Simulation summary

[rev-vdW-DF2] HN(CH3)2(a) → CH3NHCH2(a) + H(a) on the Ir(111) facet: carbon-hydrogen distance in the activated complex (bond being broken) = 1.42 angstrom, transition-state imaginary-mode wavenumber with immobile slab atoms, sign dropped = 786 cm^-1, net atomic Bader charges summed over the adsorbate in the transition state = 0.22 e, ΔZPE‡ (forward) = -0.15 eV
[BEEF-vdW on rev-vdW-DF2 geometries] bare monoclinic HfO2(-111) substrate, ordered monolayer of the phosphonic acid C10H6F17O3P (R-PO(OH)2 → RPO3H* + H*, R = 1H,1H,2H,2H-perfluorodecyl, H* on a surface anion), packing density 2.29 molecules/nm², 1 per supercell (remark: not checked against measurements; protons moved, so the layer isn't quite the equation's product): reaction energy per molecule relative to the uncoated surface and gas-phase molecules (negative = favorable) = -3.81 eV
[optB88-vdW//rev-vdW-DF2] reaction Al(C2H5)2(EtCp)* → Al(C2H5)(EtCp)* + C2H5* on Al/Co-terminated CoAl(110) (remark: the same calculation in rev-vdW-DF2 missed its lab check): E_TS − E_IS, with the adsorbed reactant as initial state = 0.05 eV, E_TS relative to the gas-phase reactant = -2.78 eV
[ωB97M-V//ωB97X-D3(BJ)] gaseous GeH2(AsH3), name: (arsine)dihydridogermanium: cation relaxation energy (E_relaxed − E_neutral geometry) = -0.69 eV
[r²SCAN] copper dialuminide (CuAl2) (space group I4/mcm), diffusion of interstitial hydrogen, H at the maximum of the energy profile for [001] diffusion, neighboring 4 Al: q_Bader(H) = -1.24 e, QTAIM atomic basin volume of H = 8.9 Å3
[RPBE + transition-state theory with r2SCAN vibrations] zirconium monosilicide (ZrSi) (space group Cmcm), V_Zr-V_Si divacancy (remark: the same calculation in r2SCAN missed its lab check on diffusion in compounds; a lower path may exist): lg D of the migrating defect in the [010] direction (b axis), D in cm² s⁻¹, 300 °C = -24.4
[ωB97M-V//r2SCAN+rVV10] NH2 on hydroxylated monoclinic ZrO2(-111) with 4.5 bridging OH per nm², intact molecule, surface coverage 0.75 nm^-2 (remark: not checked against measurements): adsorbate binding energy E_b (more negative = stronger binding) = -0.99 eV
[PBE0-D3(BJ)] the gas-phase reaction MnCp(C2Me2)(CO)2 → MnCp(C2Me2)(CO) + CO, C2Me2: 2-butyne (remark: this method missed its lab check; a ground state's spin is unsure): bond strength as the dissociation enthalpy at T = 298 K = 117.1 kJ/mol, reaction entropy change at 298 K, 1 bar = 184 J/(mol K)
[r²SCAN] amorphous oxide of In and Zn in the atomic ratio 1:1, O atom (bonded to 2 In and 2 Zn; 3.53 Å from the defect) at an O vacancy (charge 0; the missing O was bonded to 1 In and 3 Zn; nearest metals In at 1.5 Å, Zn at 1.7 Å, Zn at 2.4 Å, Zn at 2.4 Å and In at 3.4 Å) (remark: such values missed their lab check; a learned potential made the glass): ¹⁷O quadrupole coupling constant (C_Q) = 2.43 MHz, asymmetry η_Q of the quadrupole coupling tensor = 0.29
[scalar-relativistic r2SCAN] isolated Be⁰–Ta⁰ atom pair, lowest-energy state found, with respect to the isolated atoms (remark: not checked against measurements; lacks spin-orbit coupling, which matters here): interaction potential at an internuclear distance of 2.2 Å = -1.452 eV
[binary-encounter-Bethe (BEB) theory on Hartree-Fock orbitals with an ωB97M-V threshold] gaseous CuO, name: copper monoxide (remark: not checked against measurements; Hartree-Fock's electronic state may differ from DFT's): peak electron-impact TICS = 4.75 Å², electron energy E_max at peak ionization cross section = 120 eV
[optB88-vdW//rev-vdW-DF2] adsorbed MoOBr on Mo(110) (remark: the same calculation in rev-vdW-DF2 missed its lab check): adsorption energy ΔE_ads (exothermic negative) = -6.04 eV, formation energy (reference phases: Mo(s), HBr(g), H2O(g), H2(g)) = -2.93 eV
[rev-vdW-DF2//r2SCAN+rVV10] bare Ru(10-10), reaction BuSH → C4H9S* + H* (by C-H scission; BuSH = butanethiol), 0.92 nm² cell (remark: not checked against measurements; its electronic state is in doubt; r2SCAN+rVV10's magnetism here may be an artefact): reaction energy to the adsorbed products, relative to the separated reactants = -2.21 eV
[RPBE] Σ43 (761)[-111] symmetric tilt grain boundary in fcc Al (remark: not checked against measurements; the work of separation may be too high): work of separation per unit area = 1.46 J/m²
[PBEsol + dilute-defect thermodynamics] Mo3Si (space group Pm-3n), Si on Mo's site (remark: not checked against measurements): effective defect formation energy E_f,eff from the local Arrhenius slope of concentration at 300 °C, stoichiometric compound = 1.83 eV, effective formation energy at 300 °C with 0.2 at.% excess Mo = 3.65 eV, effective formation energy at 300 °C with 0.2 at.% excess Si = 0.00 eV
[RPBE//rev-vdW-DF2] adsorbed AlF3 on Rh(211) (remark: the same calculation in rev-vdW-DF2 missed its lab check on binding energies): adsorption free energy in the harmonic approximation at 200 °C and 10 Pa = 0.32 eV, adsorption free energy in the harmonic approximation at 300 °C and 10 Pa = 0.56 eV, adsorption free energy in the harmonic approximation at 400 °C and 10 Pa = 0.79 eV